{"formula": "InAs (F-43m) with Zn on 1.56% of the In sites (2.8×10²⁰ cm⁻³)", "case": "periodic array of neutral dopants, at the undoped r2SCAN+rVV10 lattice, no spin-orbit coupling", "xc": "LAK on r2SCAN geometries", "remark": "not checked against measurements", "distance of E_F below the VB edge (undoped host, equal number of holes, jellium countercharge) [eV]": 0.111}
{"formula": "Si3Ge (P-4m2) with a substitutional Al concentration of 1.9×10²⁰/cm³ (1.56% of Ge lattice sites)", "case": "ordered alloy phase, periodic dopants in the neutral charge state, undoped r2SCAN lattice vectors, spin-orbit effects omitted", "xc": "r2SCAN", "remark": "not checked against measurements", "distance of E_F below the VB edge (undoped host, equal number of holes, jellium countercharge) [eV]": 0.124}
{"formula": "diamond:B (Fd-3m host, 1.56% B occupancy of the C sites, 2.8×10²¹ dopants per cm³)", "case": "periodic dopants in charge state q = 0, undoped lattice parameters from r2SCAN, w/o SOC", "xc": "r2SCAN", "remark": "not checked against measurements", "E_VBM − E_F [eV]": 0.502, "distance of the Fermi level below the bottom of the conduction band [eV]": 4.711}
{"formula": "3C-SiC (space group F-43m) doped with 3.0×10²¹ cm⁻³ Al occupying 6.25% of the Si sites", "case": "periodic dopants in charge state q = 0, undoped lattice parameters from r2SCAN, w/o SOC", "xc": "TASK on r2SCAN geometries", "remark": "not checked against measurements", "hole Fermi energy E_v − E_F of the undoped host at equal hole density in the rigid-band approximation [eV]": 0.274, "rigid-band density of states at the Fermi level of the undoped host at the same hole concentration [per eV per cm³]": 1.5e+22}
{"formula": "F-43m InP host with beryllium incorporated at 1.56% of the indium lattice positions (3.1×10²⁰ cm⁻³)", "case": "periodic dopant array, charge state q = 0, cell fixed to the undoped r2SCAN+rVV10 lattice, no SOC", "xc": "r2SCAN", "remark": "not checked against measurements", "distance of E_F below the VB edge (undoped host, equal number of holes, jellium countercharge) [eV]": 0.112}
{"formula": "F-43m InAs host with carbon incorporated at 3.7% of the arsenic lattice positions (6.6×10²⁰ cm⁻³)", "case": "periodic dopant array, charge state q = 0, cell fixed to the undoped r2SCAN+rVV10 lattice, no SOC", "xc": "LAK on r2SCAN geometries", "remark": "not checked against measurements", "distance of E_F below the VB edge (undoped host, equal number of holes, jellium countercharge) [eV]": 0.195}
{"formula": "Si3Ge (P-4m2) with a substitutional Al concentration of 2.5×10²⁰/cm³ (2.08% of Ge lattice sites)", "case": "ordered alloy phase, periodic dopants in the neutral charge state, undoped r2SCAN lattice vectors, spin-orbit effects omitted", "xc": "r2SCAN", "remark": "not checked against measurements", "E_VBM − E_F [eV]": 0.155, "distance of the Fermi level below the bottom of the conduction band [eV]": 0.680}
{"formula": "2H-phase MoS2 (P63/mmc) with 12.5% substitution of V for Mo (dopant density 2.3×10²¹ cm⁻³)", "case": "non-SOC calculation, bulk layered phase, ordered array of charge-neutral dopants, undoped lattice constants from r2SCAN+rVV10", "xc": "TASK on r2SCAN+rVV10 geometries", "remark": "not checked against measurements", "distance of E_F below the VB edge (undoped host, equal number of holes, jellium countercharge) [eV]": 0.735}
{"formula": "F-43m phase of InP with Mg-for-In substitution at 6.25% of the In positions (doping level 1.2×10²¹ cm⁻³)", "case": "periodic dopant array, charge state q = 0, cell fixed to the undoped r2SCAN+rVV10 lattice, no SOC", "xc": "LAK on r2SCAN geometries", "remark": "not checked against measurements", "hole Fermi energy E_v − E_F of the undoped host at equal hole density in the rigid-band approximation [eV]": 0.258, "rigid-band density of states at the Fermi level of the undoped host at the same hole concentration [per eV per cm³]": 7.5e+21}
{"formula": "F-43m InP host with magnesium incorporated at 3.12% of the indium lattice positions (6.1×10²⁰ cm⁻³)", "case": "periodic dopant array, charge state q = 0, cell fixed to the undoped r2SCAN+rVV10 lattice, no SOC", "xc": "r2SCAN", "remark": "not checked against measurements", "distance of E_F below the VB edge (undoped host, equal number of holes, jellium countercharge) [eV]": 0.175}
{"formula": "2H-phase MoSe2 (P63/mmc) with 4.17% Nb-for-Mo substitution (dopant concentration 6.7×10²⁰ cm⁻³)", "case": "non-SOC calculation, bulk layered phase, ordered array of charge-neutral dopants, undoped lattice constants from r2SCAN+rVV10", "xc": "r2SCAN on r2SCAN+rVV10 geometries", "remark": "not checked against measurements", "hole Fermi energy E_v − E_F of the undoped host at equal hole density in the rigid-band approximation [eV]": 0.287, "rigid-band density of states at the Fermi level of the undoped host at the same hole concentration [per eV per cm³]": 3.8e+21}
{"formula": "P6_3mc GaN with a substitutional Mg_Ga concentration of 6.1×10²⁰ cm⁻³ (1.39% of Ga sites)", "case": "periodic dopants in charge state q = 0, undoped lattice parameters from r2SCAN, w/o SOC", "xc": "TASK on r2SCAN geometries", "remark": "not checked against measurements", "distance of E_F below the VB edge (undoped host, equal number of holes, jellium countercharge) [eV]": 0.105}